First-principles data

Compound & Symmetry & Theory & Bulk modulus [GPa] \\
\hline
cubic WN$_2$ (tungsten dinitride) & Fd$\bar{3}$m & r2SCAN & 131 \\
SmLuO3 & Pnma & r2SCAN & 161 \\
triclinic NaCdGeAs$_2$ & P$\bar{1}$ & r2SCAN & 25 \\
LaB12 & Fm-3m & r2SCAN & 217 \\